Simulation summary

tetragonal ordered Mg0.75Cd0.25Cu2 in #115 by PBEsol => volume per atom 14.0 Å3/atom
ScInN2 in R-3m, (11-20) surface, 14.8 Å film by r2SCAN+D3(BJ) => calculated bandgap energy 0.82 eV
tetragonal FeCoNiAl in #99 by PET-OMat-S (machine-learned potential) => elastic constant C44 112.0 GPa, VRH Poisson's ratio 0.339
chalcopyrite copper gallium diselenide (110), t_film = 9.9 Å by PBEsol => valence band maximum below the vacuum level 5.20 eV
PbCdI4 in P2/m by MS2 (remark: doubtful: it includes the strain energy of another functional's geometry) => formation energy per atom -0.70 eV/atom
trigonal Ge2Y2Te5 in #164, neutral V_Te center (next to 3 Ge and 3 Y), 36-atom supercell, referenced to the pure elements by LDA (remark: doubtful: it includes the strain energy of another functional's geometry) => E_f 2.94 eV
monoclinic Fe2PtNi in #12 by PBE => softest optical mode frequency at q = 0 (negative if unstable) 116.0 cm⁻¹
rhombohedral SiC3 (11-20) in #160, t_film = 5.6 Å by PBEsol => mean nearest-neighbour distance 1.519 Å, extent of the slab's atomic coordinates along the surface normal 4.768 Å, shortest interatomic distance 1.386 Å
tetragonal PbSnTe2 in #123 by r2SCAN => formation energy per atom -0.38 eV/atom
YFe2Si2 in I4/mmm, (100) surface, 5.9 Å film by PBEsol (remark: doubtful) => mean nearest-neighbour distance 2.385 Å, extent of the slab's atomic coordinates along the surface normal 3.975 Å, shortest interatomic distance 2.193 Å
monoclinic Hg5ZnSe3Te3 in #8 by SevenNet-l3i5 (machine-learned potential) => Hill-averaged shear modulus G_H 11.38 GPa, polycrystalline Young's modulus (Hill) 31.00 GPa, maximum zone-centre phonon frequency ω_max of the modelled cell 175.4 cm⁻¹, VRH Poisson's ratio 0.362, longitudinal wave velocity of the polycrystalline aggregate 2.714 km s⁻¹, isotropic aggregate V_S 1.260 km s⁻¹
monoclinic In2Ga2AlP5 (010) in #8, t_film = 7.9 Å by PBEsol => E_vac − E_CBM 4.17 eV
orthorhombic SrCaGe (100) in #62, t_film = 8.2 Å by r2SCAN (remark: doubtful: it includes the strain energy of another functional's geometry) => surface formation energy 0.69 J m⁻²
orthorhombic Rb2Pd3Se4 in #70 by PBEsol => formation energy per atom -0.70 eV/atom
tetragonal KCuO in #139, neutral V_Cu center, 36-atom supercell, referenced to the pure elements by PET-OMat-S (machine-learned potential) => E_f 1.08 eV
CrN in P-6m2, (11-20) surface, 5.4 Å film by r2SCAN+rVV10 (remark: doubtful: it includes the strain energy of another functional's geometry) => surface formation energy 3.05 J m⁻²